compound & symmetry & case & theory & substitution energy [eV] \\
\hline
tetragonal Sc1 Si1 Ti1 & P4/nmm & substitutional vanadium impurity at the Ti site, on 1 of 8 sublattice sites & SevenNet-l3i5 (machine-learned potential) & 0.11 \\
LaNiAl & P21/c & Sn substituting for Al, 1 in 8 & DFT (PBEsol) & -0.47 \\
hexagonal C2 Ge1 Nb4 Sb1 & P6̄m2 & substitutional Al impurity at the Ge site (Al_Ge), on 1 of 4 sublattice sites & r2SCAN meta-GGA & 0.52 \\
Zr2Cu2Zn & P4/mbm & In substituting for Zn, 1 in 6 & r2SCAN meta-GGA & -0.69 \\
HfZr6C2N5 & Imm2 & B substituting for N (site 4 of 5), 1 in 10 & SevenNet-l3i5 (machine-learned potential) & 2.17 \\
Cu3AsS4 & I-42m & Zn substituting for As, 1 in 5 & PET-MAD-S 1.6 (machine-learned potential) & -1.03 \\
tetragonal Ba1 Bi1 F1 Mg1 & P4/nmm & substitutional S impurity at the F site (S_F), on 1 of 8 sublattice sites & DFT (PBEsol) & 4.08 \\
trigonal Al5 Ga3 N7 P1 & P3m1 & substitutional Cd impurity at the Al site (Cd_Al) (site 1 of 5), on 1 of 15 sublattice sites & r²SCAN+D3(BJ)-ATM & 3.73 \\
tetragonal Al3 La2 Pt4 Si1 & P4̄m2 & substitutional Pd impurity at the Pt site (Pd_Pt) (site 1 of 3), on 1 of 16 sublattice sites & r2SCAN meta-GGA & 0.52 \\
wurtzite-stannite Cu₂ZnGeS₄ & - & substitutional Fe impurity at the Cu site (Fe_Cu), on 1 of 8 sublattice sites & r2SCAN meta-GGA & 0.63 \\
orthorhombic Al4 As3 Sb1 & Amm2 & substitutional Sn impurity at the Sb site (Sn_Sb), on 1 of 4 sublattice sites & MACE-MPA-0 (machine-learned potential) & 0.83 \\
triclinic Mo4 Se10 Ta1 & P1 & substitutional Sb impurity at the Mo site (Sb_Mo) (site 3 of 4), on 1 of 8 sublattice sites & HSE06+D3(BJ) & 3.83 \\